{"formula": "Sc-doped wurtzite AlN (41.7% of cations replaced), dopants in full columns along [0001]", "case": "Al28Sc20N48 cell at zero stress, most favorable ferroelectric switching path found without constraints in 48 formula units", "xc": "GGA-PBEsol", "remark": "not checked against measurements", "activation barrier for ferroelectric switching [meV per formula unit]": 38.0}
{"formula": "amorphous SiO2 with 4.1 Si-CH3 per nm²", "case": "O atom (in a molecule with no bond to the surface; bonded to H and C; donating an H bond to O) of intact adsorbed hexafluoroacetylacetone (enol), coverage 0.69 per nm²", "xc": "r2SCAN ΔSCF on r2SCAN+rVV10 geometries", "remark": "not checked against measurements; one small patch, and a learned potential made the glass; at best metastable, as a reacted form is lower", "core-level O 1s binding-energy shift (relative to O bonded to H and C in gaseous Hhfac) [eV]": -1.30, "initial-state part of the O 1s shift (relative to O bonded to H and C in gaseous Hhfac) [eV]": -0.29, "final-state (screening) part of the O 1s shift (relative to O bonded to H and C in gaseous Hhfac) [eV]": -1.01}
{"formula": "Si dangling bond with two Si and one O back bonds near the interface of Si(001) with a HfO2/SiO2 stack", "case": "top interface SiO2/Si(001), no. 1, 0.6 Å on the Si side", "xc": "HISS", "remark": "one site in one model; the same calculation in HSE06 failed its lab check", "effective correlation energy U for defect charge q = 0 [eV]": 1.19}
{"formula": "cleavage of hydrogen from surface-bound CH3CH, with CH3C and H both staying adsorbed, on tetragonal WSi2(112) terminated by silicon", "xc": "harmonic transition-state theory on rev-vdW-DF2", "remark": "this method missed its lab check on barriers; the surface itself rearranges", "log10 of the forward rate coefficient in s⁻¹ at 200 °C": 6.5, "log10 of the forward rate coefficient in s⁻¹ at 300 °C": 7.7, "log10 of the forward rate coefficient in s⁻¹ at 400 °C": 8.5}